According to vdW-DF-cx, LaRu2P2(101) surface [I4/mmm, #139] (thickness t = 11.3 Å) has an electronic DOS in a window of about ±0.2 eV centered on the Fermi energy of 0.713 states/eV per atom. According to HISS, Hf3Ti2N5(001) surface [I4/mmm, #139] (thickness t = 11.0 Å) has an electronic DOS in a window of about ±0.2 eV centered on the Fermi energy of 0.328 states/eV per atom. According to LDA, a (101) film of IrAuSn4 (about 11 Å thick ({111} on the underlying cubic axes), with Ge for the outermost Sn) has an electronic DOS in a window of about ±0.2 eV centered on the Fermi energy of 0.412 states/eV per atom. According to PBEsol, RhGa4(101) surface [P-42_1c, #114] (thickness t = 7.9 Å) (remark: doubtful) has an electronic DOS in a window of about ±0.2 eV centered on the Fermi energy of 0.243 states/eV per atom. According to PBEsol, a slab model of the (11-20) surface of CuFeSb (thickness ≈ 8 Å, Au substituted for the outermost Cu) has an electronic DOS in a window of about ±0.2 eV centered on the Fermi energy of 0.649 states/eV per atom, a spin polarization P close to the Fermi level of -17.23 % and a largest atomic spin magnetic moment of 2.644 μ_B. At the BEEF-vdW level, NiCu3(001) surface [Pmmn, #59] (thickness t = 12.9 Å) (remark: doubtful) shows an electronic DOS in a window of about ±0.2 eV centered on the Fermi energy of 0.418 states/eV per atom. At the PBEsol level, a (100) film of Hf5C4N (about 11 Å thick ({310} on the underlying cubic axes), with B for the outermost C) shows an electronic DOS in a window of about ±0.2 eV centered on the Fermi energy of 0.254 states/eV per atom. At the r2SCAN+D3(BJ)-ATM level, Nb2Ir2In(100) surface [P4/mbm, #127] (thickness t = 11.5 Å) shows an electronic DOS in a window of about ±0.2 eV centered on the Fermi energy of 0.725 states/eV per atom. According to r2SCAN, YTi2Ir2(100) surface [I4/mmm, #139] (thickness t = 8.4 Å) has an electronic DOS in a window of about ±0.2 eV centered on the Fermi energy of 1.214 states/eV per atom. At the r2SCAN+SOC level, NbWMo3(100) surface [I4mm, #107] (thickness t = 9.5 Å) shows an electronic DOS in a window of about ±0.2 eV centered on the Fermi energy of 0.877 states/eV per atom. At the r2SCAN level, the (100) surface of CaCoSb2 [P4/nmm] (8.5 Å film) shows an electronic DOS in a window of about ±0.2 eV centered on the Fermi energy of 0.460 states/eV per atom, a spin polarization P close to the Fermi level of -2.10 % and a largest atomic spin magnetic moment of 1.793 μ_B. At the HSE06 level, TaSe4 [P4/mcc, #124] shows an electronic DOS in a window of about ±0.2 eV centered on the Fermi energy of 0.199 states/eV per atom. At the PBEsol level, Ta2VMo3 [P4/mmm] shows an electronic DOS in a window of about ±0.2 eV centered on the Fermi energy of 0.677 states/eV per atom. At the r2SCAN level, TiV2Mn(100) surface [Immm, #71] (thickness t = 5.8 Å) (remark: doubtful) shows an electronic DOS in a window of about ±0.2 eV centered on the Fermi energy of 0.875 states/eV per atom, a spin polarization P close to the Fermi level of 29.70 % and a largest atomic spin magnetic moment of 4.156 μ_B. According to r2SCAN, a slab model of the (110) surface of Mg2ZrTi (thickness ≈ 8 Å, Zn substituted for the outermost Mg) has an electronic DOS in a window of about ±0.2 eV centered on the Fermi energy of 0.916 states/eV per atom. At the LDA level, Ti4InGeN2(11-20) surface [P-6m2, #187] (thickness t = 7.6 Å) shows an electronic DOS in a window of about ±0.2 eV centered on the Fermi energy of 0.586 states/eV per atom.